First-principles data

* gaseous MoCpMe(CO), name: carbonyl(cyclopentadienyl)(methyl)molybdenum: ωB97M-V//ωB97X-D3(BJ) (remark: not checked against measurements; a ground state's spin is unsure) IE_v 7.00 eV, adiabatic ionization potential 6.21 eV, vertical electron affinity (VEA) 0.99 eV, adiabatic electron affinity (EA_a) 1.18 eV